{"compound": "zirconium oxide sulfide (ZrOS)", "space_group": "P-4m2", "system": "at 15 GPa", "method": "PBE0@PBE", "calculated energy gap [eV]": 4.1}
{"compound": "C8 Ge1 Si7", "space_group": "P3m1", "system": "+1.5% strain along [0001], no Poisson relaxation", "method": "DFT-PBE", "calculated energy gap [eV]": 1.9}
{"compound": "C4 Ta1 Zr5", "space_group": "P3m1", "system": "at 3 GPa", "method": "DFT (r2SCAN)", "calculated energy gap [eV]": 0.0}
{"compound": "Cu1 Ga1 S1 Se1", "space_group": "P3m1", "system": "uniaxial strain ε = +1.5% along [0001]", "measured": "unstrained Cu1 Ga1 S1 Se1 (I-42d): optical gap = 1.92 eV (temperature not clearly stated, probably 77 K, absorption)", "method": "DFT-PBEsol", "calculated energy gap [eV]": 0.0}
{"compound": "Ge6 Si5 Ta1", "space_group": "P-4m2", "system": "at 2 GPa", "method": "GFN1-xTB (tight binding)", "calculated energy gap [eV]": 0.0}
{"compound": "Li2TaNbO6", "space_group": "R3", "system": "-1.2% biaxial strain in the (0001) plane", "method": "hybrid DFT (HSE06)", "calculated energy gap [eV]": 5.1}
{"compound": "WMo3SeTe7", "space_group": "Pm", "system": "+0.5% uniaxial strain along [100]", "method": "DFT-PBEsol", "calculated energy gap [eV]": 0.0}
{"compound": "Mn2ZnCoGe2", "space_group": "P-6m2", "method": "DFT-PBEsol", "calculated energy gap [eV]": 0.0}
{"compound": "In2AlP2As", "space_group": "P3m1", "method": "DFT (LDA)", "calculated energy gap [eV]": 0.6}
{"compound": "zinc-blende SiGe", "space_group": "F-43m", "measured": "Si0.5Ge0.5 (alloy, amorphous): optical gap = 1.43 eV (film, hydrogenated a-Si,Ge:H, about 50 at.% Ge, magnetron sputtered, Tauc plot)", "method": "DFT-PBE", "calculated energy gap [eV]": 0.6}
{"compound": "C3 Ge1 Si4", "space_group": "Amm2", "system": "uniaxial strain ε = +1.6% along [010]", "method": "optB88-vdW", "calculated energy gap [eV]": 0.0}
{"compound": "ZrPtP2Cl2", "space_group": "Pm", "system": "-0.5% uniaxial strain along [100]", "method": "PBE+D3(BJ)", "remark": "doubtful: the gap is so narrow that the bands may be crossed or inverted", "calculated energy gap [eV]": 0.1}